DFT results

## barium platinum gold germanide Ba₂PtAu₃Ge₄ [No. 115]
r2SCAN results
interband contribution to ε2 at 3 eV: 8.9
interband contribution to ε2 at 5 eV: 7.2

## Ta5Pd2 [I4/mmm]
r2SCAN results
ε1 at 633 nm: 4.2
imaginary part of the dielectric function at 633 nm: 17

## C₈H₁₆N₂O₄ [No. 4]
r²SCAN+rVV10 results
electron DOS effective mass: 3.7 m_0
effective conduction band density of states (300 K): 1.8e+20 per cm³
energy separation between the two lowest conduction bands: 0.05 eV
hole mass: 8.5 m_0
hole density-of-states effective mass: 14 m_0
effective density of states at the valence band edge at 300 K: 1.3e+21 per cm³

## Ge2 La5 P2 [No. 64]
r²SCAN+rVV10 results
remark: metallic, and in good metals electrons carry most of the heat
Pugh's ratio B/G: 2.30
longitudinal acoustic velocity: 4.16 km/s
speed of sound (transverse waves): 2.18 km/s
mean sound speed: 2.44 km/s
Debye temperature θD: 242 K
minimum lattice thermal conductivity κ_min: 0.53 W/m·K